ordered Hf0.5Ti0.5GeC2 (P3m1, no. 156) was studied in MS0, where its calculated lowest direct bandgap equals 1.628 eV.
NbSTe (P2/m, no. 10) was studied in HSE06+D3(BJ), where its mean atomic volume equals 21.0 Å³ per atom.
Within SevenNet-l3i5+D3(BJ) (machine-learned potential), matlockite-type bismuth oxybromide is found to have a max. Γ phonon freq. (computed cell) of 486.0 cm-1.
Within DFT-HSE06, As4In2MgSn (I-42m, no. 121) ((001) biaxial strain, ε_∥ = +1.5%, ε_⊥ = 0) is found to have a mean nearest-neighbour distance of 2.648 Å, a shortest Mg–neighbor distance in the first coordination shell of 2.654 Å and a maximum distance from Mg to its first-shell neighbors of 2.654 Å.